Computed values

Calculations on Ti on Ga's site in wurtzite GaN (space group P63mc) (charge 0, spin 1/2, about Cs symmetry, nucleus: Ga with 4 N at 1.94 to 1.96 Å, 3.23 Å from the atom with the most spin, mean of 2 alike) with PBEsol on HSE06 geometries (remark: the isotropic part lacks core polarization) yield an A<sub>iso</sub>(⁶⁹Ga) of 66.7 MHz and an axial hyperfine coupling constant b of ⁶⁹Ga (with A∥ = a + 2b) of 1.74 MHz.